Computed values

Task: estimate the PBEsol result for Ag1 Cu2 Hf3 Zn3 (space group P-62m).
Answer: atomic volume 16.0 Å³ per atom

Q: What does PET-OMAD-S (machine-learned potential) give for Ag4 O5 Se1 (space group I4/m)?
A: The VRH shear modulus G is 45.64 GPa, the E_VRH is 122.0 GPa, the C11 is 173.2 GPa, the C12 is 81.56 GPa, the C13 is 104.8 GPa and the C33 is 205.7 GPa.

Task: estimate the r2SCAN result for ordered PbZn2S0.5Se2.5 (space group Cm).
Answer: effective mass of electrons 0.90 mₑ

Q: What does HSE06 give for Na2 Se2 Sr1 (space group P-3m1) ((11-20) in-plane biaxial strain of -1%)?
A: The out-of-plane strain ε_⊥ for the (11-20) orientation is 0.701 %.

Task: estimate the PBEsol result for TaNb11 (space group Immm) (-0.5% biaxial strain in the (010) plane).
Answer: atomic volume 17.4 Å³ per atom

Q: What does PBEsol give for Ba2PbUO6 (space group Fm-3m)?
A: The atomic volume is 17.7 Å³ per atom.

Task: estimate the QSGW result for ordered Cs0.5Rb0.5MgBi (space group P4mm).
Answer: calculated smallest direct gap 1.374 eV

Q: What does PBEsol give for Co1 Mn2 O6 Ti1 (space group R3)?
A: The calculated energy band gap is 0.00 eV.

Task: estimate the r2SCAN result for La4Y3AlO12 (space group P-1) (-1.2% biaxial strain in the (100) plane).
Answer: longest center-to-vertex distance in the Al coordination polyhedron 2.002 angstrom and out-of-plane strain ε_⊥ for the (100) orientation 1.130 %

Q: What does r2SCAN give for Co1 Fe1 Ge1 V1 (space group P4mm)?
A: The formation energy is -0.04 eV per atom.

Q: What does PBEsol give for Al1 Ni6 Zr1 (space group P4/mmm) (lattice fixed to that of ZrCoNi6)?
A: The bulk modulus K is 213 GPa.

Task: estimate the PBEsol result for Ba2 H2 Se1 (space group I4/mmm) (+1.6% strain along the [100] axis, no transverse cell relaxation).
Answer: effective mass of electrons 0.45 mₑ